DFT results

When CmW₄C₄ (I4/m, #87) is calculated with DFT (r2SCAN), the max. atomic moment is 6.49 μ_B, the magnetisation μ0M is 0.00 T, the absolute DOS spin polarization at EF is 0.0 % and the ferromagnetic stabilization energy relative to the lowest competing magnetic order is -5 meV per magnetic atom. We ran DFT (r2SCAN) on Eu₃Be₃AsP₂ (P6̄2m, #189) and found that its max. atomic moment is 6.91 μ_B, its magnetisation μ0M is 1.60 T, its absolute DOS spin polarization at EF is 16 % and its ferromagnetic stabilization energy relative to the lowest competing magnetic order is 16 meV per magnetic atom. We ran r2SCAN+U on Na₃Ni₃MnO₈ (C2/m, #12) (remark: the magnetic order is undecided) and found that its max. atomic moment is 2.68 μ_B, its magnetisation μ0M is 0.45 T, its absolute DOS spin polarization at EF is 100 % and its ferromagnetic stabilization energy relative to the lowest competing magnetic order is 1 meV per magnetic atom. We ran DFT (PBE) on EuPS₃ (P2₁/c, #14) and found that its max. atomic moment is 6.82 μ_B, its magnetisation μ0M is 0.69 T and its ferromagnetic stabilization energy relative to the lowest competing magnetic order is 1 meV per magnetic atom. When Mg2CrPt3 (P4/mmm) is calculated with DFT (r2SCAN), the max. atomic moment is 3.16 μ_B, the magnetisation μ0M is 0.00 T, the absolute DOS spin polarization at EF is 0.0 % and the ferromagnetic stabilization energy relative to the lowest competing magnetic order is -256.9 meV per magnetic atom. When LaMoAsH (P4/nmm, #129) is calculated with DFT (r2SCAN), the max. atomic moment is 0.50 μ_B, the magnetisation μ0M is 0.00 T, the absolute DOS spin polarization at EF is 0.0 % and the ferromagnetic stabilization energy relative to the lowest competing magnetic order is -11.1 meV per magnetic atom. When FeRuO₄ (I4₁md, #109) is calculated with r2SCAN+U, the max. atomic moment is 3.89 μ_B. When AgCrF₅ (C2/c, #15) is calculated with r2SCAN+U, the max. atomic moment is 2.42 μ_B and the magnetisation μ0M is 0.50 T. We ran DFT (r2SCAN) on RaCuSi2O6 (P4/mmm) and found that its max. atomic moment is 0.67 μ_B, its magnetisation μ0M is 0.00 T and its ferromagnetic stabilization energy relative to the lowest competing magnetic order is -7.9 meV per magnetic atom. We ran DFT (PBE) on Ba₂LuUO₆ (P2₁/c, #14) and found that its max. atomic moment is 0.85 μ_B, its magnetisation μ0M is 0.07 T and its ferromagnetic stabilization energy relative to the lowest competing magnetic order is 0.0 meV per magnetic atom. When V₆O₁₃ (C2/m, #12) is calculated with DFT (PBE), the max. atomic moment is 0.74 μ_B, the magnetisation μ0M is 0.21 T, the absolute DOS spin polarization at EF is 94 % and the ferromagnetic stabilization energy relative to the lowest competing magnetic order is 2 meV per magnetic atom. We ran DFT (r2SCAN) on NaCo₄S₄ (I4/m, #87) and found that its max. atomic moment is 1.96 μ_B, its magnetisation μ0M is 0.00 T, its absolute DOS spin polarization at EF is 0.0 % and its ferromagnetic stabilization energy relative to the lowest competing magnetic order is -63 meV per magnetic atom. When Ba₂MnSbO₆ (I4/mmm, #139) is calculated with DFT (PBE), the max. atomic moment is 3.15 μ_B, the magnetisation μ0M is 0.34 T, the absolute DOS spin polarization at EF is 100 % and the ferromagnetic stabilization energy relative to the lowest competing magnetic order is 12 meV per magnetic atom. When RuOF₃ (Cc, #9) is calculated with DFT (r2SCAN), the max. atomic moment is 1.16 μ_B, the magnetisation μ0M is 0.00 T and the ferromagnetic stabilization energy relative to the lowest competing magnetic order is -227 meV per magnetic atom. We ran DFT (r2SCAN) on Gd₁₂Ru₂Cu₃Ag₂ (Imm2, #44) (remark: the magnetic order is undecided) and found that its max. atomic moment is 7.22 μ_B, its magnetisation μ0M is 2.17 T, its absolute DOS spin polarization at EF is 5 % and its ferromagnetic stabilization energy relative to the lowest competing magnetic order is 4 meV per magnetic atom. When Sr₂CoMnO₅ (Ima2, #46) is calculated with DFT (r2SCAN), the max. atomic moment is 3.10 μ_B, the magnetisation μ0M is 0.00 T and the ferromagnetic stabilization energy relative to the lowest competing magnetic order is -133 meV per magnetic atom.